Calculated properties

Formula  Space group  Theory  Absorption of a small sphere in water (400 to 700 nm) [μm²/μm³]  Absorption of a small sphere in water (700 to 1350 nm) [μm²/μm³]
SnZn2Mg2  Cmmm  r²SCAN  8.6  3.0